Computed values

crystal, space group, case, functional, remark, result
monoclinic ZrO2, -, "defect pair of a substitutional Cl impurity at the O site and a substitutional Nb impurity at the Zr site (ClO–NbZr), charge -1, spin 1/2, on the O site with 3 Zr at a mean 2.09 Å, about C1 symmetry, nucleus: Zr with 7 O at 2.06 to 2.30 Å, 3.4 Å from the atom with the most spin", r²SCAN on HSE06 geometries, hardly checked against measurements for such a metal; the isotropic part is numerically unsure by about 3 MHz; the isotropic part lacks core polarization; in a test radical the isotropic part was over 25% off the all-electron value, isotropic ⁹¹Zr HFCC -4.83 MHz
"nitrogen dangling bond with three Ga neighbours plus an added F atom, near the interface of SiO2 grown on the polar faces of GaN", -, "in the GaN, 1.0 Å away from interface 2 with SiO2, nitrogen face (000-1)", HISS, "one site in one model; the site was built around H, so may be tight; a lower structure may be missing; the passivant doesn't stay bonded at the defect; the defect moves or rebonds away from this site; not checked against measurements", "passivation energy referenced to molecular F2 (negative = exothermic, EF at mid-gap of GaN) -1.32 eV; passivation energy ΔE_pass with HF as precursor and 1/2 H2 as by-product (negative = exothermic), EF at midgap of GaN 1.72 eV"
amorphous In-Zn oxide (In:Zn = 1:3), -, "Zn atom (bonded to 4 O; 3.48 Å from the defect) at an O vacancy (charge +2; the missing O was bonded to 1 In and 3 Zn; nearest metals Zn at 2.1 Å, Zn at 2.1 Å, In at 2.5 Å, Zn at 2.8 Å and In at 3.3 Å)", LAK on r²SCAN geometries, "such values missed their lab check; a learned potential made the glass; the sign means little, as η is near 1", QCC C_Q for Zn-67 -17.2 MHz
α-Al2O3, R-3c, "defect pair of a substitutional C impurity at the O site and a substitutional Mg impurity at the Al site (CO–MgAl), charge 0, spin 1/2, about C1 symmetry, nucleus: O with 3 Al at 1.82 to 2.06 Å and 1 Mg at 2.05 Å, 2.54 Å from the atom with the most spin", DFT-HSE06, -, principal component of A(¹⁷O) with the smallest absolute value -19.0 MHz; oxygen-17 hyperfine interaction tensor eigenvalue with the middle absolute value -19.0 MHz; largest-magnitude principal value of the ¹⁷O hyperfine tensor -46.8 MHz; core spin-polarisation contribution to A_iso(¹⁷O) 7.15 MHz